DFT results

6-layer MoS2 (AbA/CaC/BcB/CaC/AbA/BcB stacking), sites lettered from the bottom, anions in capitals | r2SCAN+rVV10 (remark: not checked against measurements) | VBM weight on layer 6 from the bottom: 13 % | conduction band edge at K with respect to the vacuum level above the slab: -4.555 eV | projected weight of the lowest-energy conduction band state on layer 1 from the bottom: 0.00 % | projected weight of the lowest-energy conduction band state on layer 2 from the bottom: 0.00 % | projected weight of the lowest-energy conduction band state on layer 3 from the bottom: 100 % | projected weight of the lowest-energy conduction band state on layer 4 from the bottom: 0.00 %
6-layer stack of BN in Ab Ca Ab Bc Ca Ab stacking, sites lettered from the bottom, anions in capitals | r2SCAN+rVV10 (remark: not checked against measurements) | VBM weight on layer 6 from the bottom: 0.00 % | M-point conduction-band minimum (CBM) measured from the upper-surface vacuum level: -1.070 eV | projected weight of the lowest-energy conduction band state on layer 1 from the bottom: 0.00 % | projected weight of the lowest-energy conduction band state on layer 2 from the bottom: 2 % | projected weight of the lowest-energy conduction band state on layer 3 from the bottom: 8 % | projected weight of the lowest-energy conduction band state on layer 4 from the bottom: 24 %